DFT results

Within MACE-MPA-0 (machine-learned potential), Ru (shear strain of +1.12% between the [0001] and [11̄00] directions) is found to have a lowest optical phonon at the zone centre (negative if imaginary) of 178.6 cm⁻¹. Within DFT (PBEsol), orthorhombic HfGe₃O₈ [Amm2, orthorhombic] is found to have an energy of formation of -2.0 eV/atom. monoclinic Cu₇In₃ [C2, monoclinic] (+1% axial strain in the [010] direction) was studied in PET-OMAD-S (machine-learned potential), where its energy relative to the unstrained cell equals 0.309 meV/atom and its uniaxial stress, positive in tension equals 0.749 GPa. monoclinic ordered Sc₀.₅In₀.₅N [Cm, monoclinic] (-2.4% axial strain in the [100] direction) was studied in DFT (PBE), where its calculated band gap equals 0.9 eV.